Compound, Space group, System, Theory, Result
Ti2Si2O7, #12, without spin polarization, DFT-r2SCAN, average volume per atom 11 A^3/atom
CoTaP, #62, -, DFT-r2SCAN, G 134 GPa; elastic modulus (E) 345 GPa
MnNiAc2O6, #148, -, B3LYP, net magnetization 0.5 μB/atom
Nb2SeI5, Cc, -, r2SCAN+rVV10, net magnetization 0.0 μB/atom